Calculated properties

Calculations on a-Mg21.6Si21.6O40.9N15.9 with hybrid DFT (HSE06) (remark: a learned potential made the glass) yield a computed gap with tail states of 4.25 eV. Calculations on a-La23.2Al16.8O60 with r2SCAN+rVV10 (remark: a learned potential made the glass) yield a density of 5.144 g/cm³, a Young's modulus of 84.8 GPa, a mean coordination of the cations of 5.65, a mean bond length of 2.264 Å and a formation energy of -3.52 eV/atom. With DFT (r2SCAN), we obtain for FeYB metallic glass (atomic ratio Fe:Y:B = 68:20:12) (remark: a learned potential made the glass) a density of 6.324 g/cm³, a mean coordination of 11.7, a mean bond length of 2.708 Å and a formation energy of 0.0779 eV/atom. Calculations on amorphous Hf50Sr27Ba18Si5 oxide with r2SCAN+rVV10 (remark: a learned potential made the glass) yield a density of 6.744 g/cm³, a Young's modulus of 82.5 GPa, a mean coordination of the cations of 6.16, a mean bond length of 2.353 Å and a formation energy of -3.51 eV/atom. Calculations on a-AsSeS (atomic ratio As:Se:S = 19:76:5) with r2SCAN with HSE06's shift (remark: a learned potential made the glass) yield a refractive index at 1550 nm of 2.712. With DFT (r2SCAN), we obtain for a-GeAsTe (atomic ratio Ge:As:Te = 27:29:44) (remark: a learned potential made the glass) a static dielectric constant of 22.2. With hybrid DFT (HSE06), we obtain for a-Mg22Al19.8Si2.2O56 (remark: a learned potential made the glass) a computed gap with tail states of 4.80 eV. With r2SCAN with HSE06's shift, we obtain for amorphous Sb28Ge16Se29Te27 (remark: a learned potential made the glass) a refractive index at 1550 nm of 4.191. Calculations on a-GaGeSbSe (atomic ratio Ga:Ge:Sb:Se = 13:23:23:41) with r2SCAN with HSE06's shift (remark: a learned potential made the glass) yield a refractive index at 1550 nm of 3.971. With DFT (r2SCAN), we obtain for a-In18.8Ga9.8Zn8.2Sn4.1O59.2 (remark: a learned potential made the glass) a static dielectric constant of 14.1. With r2SCAN with HSE06's shift, we obtain for a-AgAsSe (atomic ratio Ag:As:Se = 20:33:47) (remark: a learned potential made the glass) a refractive index at 1550 nm of 3.717. With DFT (r2SCAN), we obtain for a-Si27.7Na11.3O61 (remark: a learned potential made the glass) a static dielectric constant of 5.16. With DFT (r2SCAN), we obtain for amorphous Sn45Zn39In16 oxide (remark: a learned potential made the glass) a static dielectric constant of 15.0. Calculations on a-Sn26.5Mg10.3O63.2 with r2SCAN+rVV10 (remark: a learned potential made the glass) yield a density of 5.816 g/cm³, a Young's modulus of 132 GPa, a mean coordination of the cations of 5.60, a mean bond length of 2.060 Å and a formation energy of -2.01 eV/atom. With DFT (r2SCAN), we obtain for a-Al28.8B15.5O34N21.7 (remark: a learned potential made the glass) a static dielectric constant of 7.56. With r2SCAN with HSE06's shift, we obtain for a-In18Zn13.9Sn9O59 (remark: a learned potential made the glass) a refractive index at 633 nm of 2.128. With r2SCAN+rVV10, we obtain for a-Nb11.2Pb10.5Si2.4Te10.8O65 (remark: a learned potential made the glass) a density of 5.737 g/cm³, a Young's modulus of 41.0 GPa, a mean coordination of the cations of 5.04, a mean bond length of 2.134 Å and a formation energy of -2.00 eV/atom. With r2SCAN+rVV10, we obtain for a-Si30.5Y3.4O66.1 (remark: a learned potential made the glass) a density of 2.533 g/cm³, a Young's modulus of 61.3 GPa, a mean coordination of the cations of 4.15, a mean bond length of 1.703 Å and a formation energy of -3.03 eV/atom. With r2SCAN+rVV10, we obtain for a-Al45.1O29.7N25.3 (remark: a learned potential made the glass) a density of 3.110 g/cm³, a Young's modulus of 200 GPa, a mean coordination of the cations of 4.24, a mean bond length of 1.849 Å and a formation energy of -2.30 eV/atom. With DFT (r2SCAN), we obtain for FeNiZrAl metallic glass (atomic ratio Fe:Ni:Zr:Al = 53:24:18:5) (remark: a learned potential made the glass) a density of 7.504 g/cm³, a mean coordination of 12.4, a mean bond length of 2.683 Å and a formation energy of -0.0619 eV/atom. Calculations on a-Hf18.3Si8.1Al3.7Ti3.7O66 with r2SCAN with HSE06's shift (remark: a learned potential made the glass) yield a computed Tauc gap of 4.27 eV and a refractive index at 633 nm of 1.922. Calculations on a-Al17.1Ta12.3Si4.8O65.9 with DFT (r2SCAN) (remark: a learned potential made the glass) yield a static dielectric constant of 9.65. With r2SCAN+rVV10, we obtain for a-Hf26.2La11.1Al2.4O35.6N24.7 (remark: a learned potential made the glass) a density of 8.391 g/cm³, a Young's modulus of 128 GPa, a mean coordination of the cations of 5.85, a mean bond length of 2.238 Å and a formation energy of -2.84 eV/atom. Calculations on a-SiS (atomic ratio Si:S = 23:77) with r2SCAN+rVV10 (remark: a learned potential made the glass) yield a density of 1.816 g/cm³, a Young's modulus of 8.19 GPa, a mean coordination of 2.46, a mean bond length of 2.118 Å and a formation energy of -0.419 eV/atom. Calculations on amorphous Si40Al31Hf29 oxynitride with 10% N with DFT (r2SCAN) (remark: a learned potential made the glass) yield a static dielectric constant of 9.53. With DFT (r2SCAN), we obtain for NiYTa metallic glass (atomic ratio Ni:Y:Ta = 73:22:5) (remark: a learned potential made the glass) a density of 8.114 g/cm³, a mean coordination of 11.7, a mean bond length of 2.712 Å and a formation energy of -0.208 eV/atom. Calculations on a-GeAsSe (atomic ratio Ge:As:Se = 35:9:56) with DFT (r2SCAN) (remark: a learned potential made the glass) yield a static dielectric constant of 11.7. With r2SCAN+rVV10, we obtain for a-Ga12.1In10.5Zn10.1Sn7.7O59.5 (remark: a learned potential made the glass) a density of 6.050 g/cm³, a Young's modulus of 112 GPa, a mean coordination of the cations of 5.05, a mean bond length of 2.030 Å and a formation energy of -1.80 eV/atom. With r2SCAN with HSE06's shift, we obtain for a-Zr19.3Ti10Si4O66.7 (remark: a learned potential made the glass) a computed Tauc gap of 4.42 eV and a refractive index at 633 nm of 2.175. Calculations on a-Al23.1Mg10.5Ca7.4B2.6O56.4 with r2SCAN+rVV10 (remark: a learned potential made the glass) yield a density of 2.938 g/cm³, a Young's modulus of 116 GPa, a mean coordination of the cations of 4.64, a mean bond length of 1.964 Å and a formation energy of -3.14 eV/atom. With r2SCAN+rVV10, we obtain for a-Al25.7Sr11.1B6O54.3N2.9 (remark: a learned potential made the glass) a mean bond length of 2.059 Å and a formation energy of -3.06 eV/atom. Calculations on a-Al24.3Hf13.1O62.6 with r2SCAN with HSE06's shift (remark: a learned potential made the glass) yield a computed Tauc gap of 5.79 eV and a refractive index at 633 nm of 1.850.